Calculated properties

- scheelite-type SrWO4(001) surface, film 8.9 angstroms in thickness: PBEsol ionization energy 7.2 eV